First-principles data

Cd2Mg2SeTe3 (#25) / PBEsol / calculated energy band gap: 1.1 eV
Ta4MoWCo2 (#129), (2,2) superlattice / LDA / electronic DOS in a window of about ±0.4 eV centered on the Fermi energy: 0.824 states/eV per atom / spin polarization near E_F: 12.57 % / maximum local spin moment: 0.772 μB
AlInGaP3 (#6), (1,1) superlattice / GFN1-xTB (tight binding) / arithmetic mean of the Voigt and Reuss shear moduli: 33.11 GPa / Hill Young's modulus E_H: 86.02 GPa
WMoS2Te2 (#156) / r2SCAN / calculated energy band gap: 0.5 eV
ordered Ge0.5Si0.5O2 (#4) / RPBE / conduction-band effective mass: 0.67 mₑ
Co2Ni2Si3Ge (#1), (2,2) superlattice / PBE / atomic volume: 12 Å3/atom
GaS, 2D form / LDA / calculated smallest valence-to-conduction band gap at the same k-point: 2.588 eV
MoTe2, 2D form, two monolayers stacked with a 180° twist, tellurium over hollow sites / HSE06 / electron affinity: 3.6 eV